DFT results

With r²SCAN, we obtain for CuCdAlTe3(1 3 -3) (space group Cc) a surface energy γ of 0.35 J/m2.

Calculations on Ag8PtIn7Te8Se8(1 1 1) (space group P1) with r2SCAN+rVV10 yield a surface energy γ of 0.41 J/m2.

With r2SCAN+rVV10, we obtain for Bi3AsS3(1 0 -1) (space group P21/m) a surface energy γ of 0.34 J/m2.

Calculations on AlGeTe(0001) (space group R-3m) with r2SCAN+D4 yield a surface energy γ of 0.10 J/m2.

Calculations on half-Heusler ScPdBi(1 1 0) with r2SCAN+rVV10 yield a surface energy γ of 1.33 J/m2.

With r²SCAN, we obtain for Fe4CoAl5(0 0 1) (space group P4/mmm) a surface energy γ of 2.66 J/m2.

Calculations on luzonite-type InGa3P4(1 1 0) (space group P-43m) with r²SCAN yield a surface energy γ of 0.83 J/m2.

With r²SCAN, we obtain for Ti2GeN(10-10) (space group P63/mmc) a surface energy γ of 1.47 J/m2.

Calculations on rock salt scandium antimonide(1 0 0) (space group Fm-3m) with r²SCAN yield a surface energy γ of 0.59 J/m2.

With r2SCAN+rVV10, we obtain for ZrNiPb half-Heusler(1 0 0) (NSP calculation) a surface energy γ of 1.99 J/m2.

Calculations on the (10-11) surface of Sc4AlN3 (space group P63/mmc) with r²SCAN yield a surface energy γ of 1.63 J/m2.

Calculations on FeIrO4(1 0 0) (space group I41md) with r²SCAN yield a surface energy γ of 1.20 J/m2.

Calculations on TaRhGa(1 0 0) (space group Pnma) with r²SCAN yield a surface energy γ of 2.11 J/m2.

Calculations on CNSF5(1 0 1) (space group Pnma) with r2SCAN+rVV10 yield a surface energy γ of 0.11 J/m2.

With r2SCAN+rVV10, we obtain for the (201) surface of Sc4Sb3Se (space group Cmmm) a surface energy γ of 0.67 J/m2.

Calculations on Eu2PBr2(0001) (space group P-3m1) with r2SCAN+rVV10 yield a surface energy γ of 0.10 J/m2.

With r2SCAN+rVV10, we obtain for Sb2TeSe5(0 1 0) (space group Cmcm) (remark: perhaps lowered by a distortion) a surface energy γ of 0.17 J/m2.

Calculations on Pb18TiSnO22(0 0 1) (space group I4) with r2SCAN+rVV10 (remark: may be polar) yield a surface energy γ of 0.41 J/m2.

With r²SCAN, we obtain for the (101) surface of Ti5VRh6 (space group P4/mmm) a surface energy γ of 2.17 J/m2.

Calculations on calcium scandate(1 3 1) (space group Cmcm) with r²SCAN yield a surface energy γ of 1.28 J/m2.

Calculations on chalcopyrite zinc silicon phosphide(1 1 0) with r²SCAN yield a surface energy γ of 0.97 J/m2.

With r2SCAN+rVV10, we obtain for A15 Ta3Sn(2 1 1) a surface energy γ of 2.33 J/m2.

Calculations on MgFeIr(1 2 1) (space group Imma) with r²SCAN yield a surface energy γ of 1.88 J/m2.

With r²SCAN, we obtain for perovskite gadolinium nickelate(1 0 0) (space group Pnma) a surface energy γ of 1.45 J/m2.

With r²SCAN, we obtain for Y15Ag16GaSe32(0 1 -1) (space group P1) (remark: perhaps lowered by a distortion) a surface energy γ of 0.56 J/m2.

With r²SCAN, we obtain for Zr15TaO32(0 0 1) (space group I222) a surface energy γ of 1.36 J/m2.

With r²SCAN, we obtain for the (170) surface of YIrZn2 (space group Cmcm) a surface energy γ of 1.27 J/m2.

Calculations on ZrCoGe(1 0 1) (space group Pnma) with r²SCAN yield a surface energy γ of 1.72 J/m2.

With r2SCAN+rVV10, we obtain for the (123) surface of TlAg2GaTe4 (space group I-4) (remark: may be polar) a surface energy γ of 0.44 J/m2.

Calculations on ScSe2(0 0 1) (space group C2/m) with r²SCAN yield a surface energy γ of 0.38 J/m2.

With r²SCAN, we obtain for the (20-25) surface of Ta6Fe7 (space group R-3m) a surface energy γ of 2.92 J/m2.

With r²SCAN, we obtain for TiPt5Sb(0 0 1) (space group P4/mmm) a surface energy γ of 0.61 J/m2.